| formula | space group | case | functional | remark | Fermi contact hyperfine parameter a of ¹¹⁵In [MHz] | axial component of the ¹¹⁵In hyperfine tensor, (A∥ − a_iso)/2 [MHz] |
|---|---|---|---|---|---|---|
| bixbyite In2O3 | Ia-3 | C on O's site next to F on O's site, charge 0, spin 1/2, about C1 symmetry, nucleus: In with 5 O at 2.15 to 2.33 Å and 1 C at 2.21 Å, 2.21 Å from the atom with the most spin | r2SCAN on HSE06 geometries | this charge is never the stable one; the isotropic part lacks core polarization | -7.55 | 14.2 |